First-principles data

When Ag$_3$Sn (I4/mmm, tetragonal) is calculated with DFT (PBEsol), the wavenumber of the lowest-lying optical phonon at the Brillouin zone centre (negative if imaginary) is 88.87 1/cm.
When AlFe$_2$V (Fm-3m, cubic) (-4.5% uniaxial deformation along [001]) is calculated with DFT (PBE), the wavenumber of the lowest-lying optical phonon at the Brillouin zone centre (negative if imaginary) is 230.7 1/cm.